First-principles data

* the aqueous cleavage of the Y-O bond of Y(OH)2(H2O)-OY(OH)2(H2O) (a cluster model of Y2O3) by HCl, 3 further explicit waters, etchant at 1 mol/L, its parts already together, a path on which the metal first binds the new group: ωB97M-V/C-PCM//B3LYP-D4 (remark: this method missed its lab check; the metal has fewer neighbors than in many solids, so may react far more easily than its film; the metal may hold too few waters; ωB97M-V's barriers on metals are below measured ones; forms with a further bridge, which can be much lower, were left out) maximum Gibbs energy rise from the reactants or any minimum to a later transition state at 25 °C 52.0 kJ/mol, base-10 logarithm of the per-bond Eyring rate in s⁻¹ at 25 °C and a pre-associated etchant concentration of 1 mol L⁻¹ 3.7
* α-cristobalite SiO2(101) surface with 4.9 single silanol groups per nm², band of the torsion of OH bonded to Si (one mode per cell) at the reacting site before the step O-HfCl3* + NH3 → O-HfCl2(NH2)* + HCl (earlier: HfCl4 binds at O-H and loses Cl as HCl), 1.6 nm² cell: DFT-PBEsol (remark: not checked against measurements) out-of-plane IR intensity per cell 4.5 km/mol
* hydroxylated monoclinic HfO2(-111) surface (2.3 terminal OH/nm², 2.3 bridging OH/nm²), O atom (in C6H18HfN3O3; bonded to 2 O) of the adsorbed product of the step O-Hf(NMe2)3* + O3 → O-Hf(NMe2)2(NMeCH2-OOOH)* (earlier: Hf(NMe2)4 binds at O-H and loses NMe2 as HNMe2), coverage 0.76 per nm²: r²SCAN ΔSCF on r²SCAN+rVV10 geometries (remark: its lab check passed, but had no case like this; the product may have lower forms) initial-state part of BE(O 1s) − BE(substrate O 1s) 3.96 eV
* zinc-blende GaSb [F-43m], Er on Ga's site: r²SCAN+rVV10 erbium Bader net charge at a total defect charge of 0 1.58 e
* free-standing α-Al2O3(10-10) slab (corundum, R-3c) with 12 cation layers, indexed on a 4.8 × 4.8 × 13.0 Å cell, with 2 × (O replaced by 2 F) on each face per 62 Å² cell: r²SCAN+rVV10 (remark: not checked against measurements) d_1,2 (cation layers numbered from the higher-E_vac surface) 1.495 angstrom, d_2,3 (cation layers numbered from the higher-E_vac surface) 1.377 angstrom, d_3,4 (cation layers numbered from the higher-E_vac surface) 1.355 angstrom, d_4,5 (cation layers numbered from the higher-E_vac surface) 1.380 angstrom, d_5,6 (cation layers numbered from the higher-E_vac surface) 1.365 angstrom, d_6,7 (cation layers numbered from the higher-E_vac surface) 1.376 angstrom
* reaction CoCp(CO)* → Co(CO)* + (Cp)* on Si-terminated CoSi2(111): harmonic transition-state theory on r²SCAN+rVV10//rev-vdW-DF2 (remark: the same calculation in rev-vdW-DF2 missed its lab check on barriers) 200 °C forward rate constant, log10(k/s⁻¹) 7.8, 300 °C forward rate constant, log10(k/s⁻¹) 8.8, 400 °C forward rate constant, log10(k/s⁻¹) 9.4, log10 of the backward rate constant in site⁻¹ s⁻¹ at 300 °C and unit coverages 4.2
* free pair of neutral molybdenum and palladium atoms, lowest electronic state found, spin-unrestricted: scalar-relativistic r²SCAN (remark: spin-contaminated, so the true ground state's may differ) net number of unpaired electrons at 0.45 Å 2, net number of unpaired electrons at 0.6 Å 4, net number of unpaired electrons at 2 Å 4, net number of unpaired electrons at 2.2 Å 4
* H2S adsorbed on bare Ti(0001), coverage 0.84 per nm², intact: rev-vdW-DF2 (remark: the same calculation in r2SCAN+rVV10 missed its lab check; the program warned about an electronic state; at best metastable, as a reacted form is lower in r2SCAN+rVV10) adsorption energy (negative if bound) -1.14 eV
* HCl attack on Si(OH)3-OH in water with cleavage of the Si-O bond, 3 further explicit waters, etchant at 1 mol/L, its parts already together, associative path: r²SCAN-D4/SMD//B3LYP-D4 (remark: this method missed its lab check) maximum Gibbs energy rise from the reactants or any minimum to a later transition state at 25 °C 80.1 kJ/mol, base-10 logarithm of the per-bond Eyring rate in s⁻¹ at 25 °C and a pre-associated etchant concentration of 1 mol L⁻¹ -1.2
* surface reaction Al(CH3)3* + TaBr5* ⟶ Al(CH3)3Br* + TaBr4* on the Al-terminated Al3Ta(110) slab: RPBE//rev-vdW-DF2 (remark: this method puts whole depositions too far uphill) reaction energy relative to isolated adsorbed species, without coadsorbate interactions -0.97 eV
* free pair of neutral neon and arsenic atoms, lowest electronic state found, classical scattering by the repulsive part of the potential, by centre-of-mass energy: scalar-relativistic Hartree-Fock (remark: not checked against measurements) transport cross section at 100 eV 2.75 Å², transport cross section at 300 eV 1.66 Å², transport cross section at 1000 eV 0.790 Å², transport cross section at 3000 eV 0.357 Å²
* Al(OH)2⁻ + H dissociation channel of electron attachment to an isolated AlH(OH)2 molecule: r²SCAN-D4//ωB97X-D3(BJ) (remark: not checked against measurements) 0 K thermochemical threshold energy 2.24 eV
* gas-phase electron-impact dissociative ionization e + MoHCl → MoH⁺ + Cl + 2e: CCSD(T)//ωB97X-D3(BJ) (remark: not checked against measurements) 0 K thermochemical threshold energy 11.50 eV
* adsorbate-free W(110) surface, ordered monolayer of the sulfonic acid C8H18O3S (R-SO3H → RSO3* + ½ H2, R = octyl), 4.72 molecules per nm², 1 per cell: BEEF-vdW on rev-vdW-DF2 geometries (remark: not checked against measurements) average reaction energy per adsorbate (uncoated surface and gas as reference, negative = favourable) -2.55 eV, bare-substrate work function 5.07 eV
* gaseous MgCp(SH), name: (cyclopentadienyl)(sulfanyl)magnesium: ωB97M-V without VV10//ωB97X-D3(BJ) μ 2.59 D
* reaction Sc(CH3CH(CH2)CH3)Cp2* → Sc(CH3C(CH2)CH3)Cp2* + H* on Al/Sc-terminated Al3Sc(111): RPBE//rev-vdW-DF2 (remark: this method puts whole depositions too far uphill; a pose with a barely broken bond is lower) reaction energy relative to isolated adsorbed species, without coadsorbate interactions -0.14 eV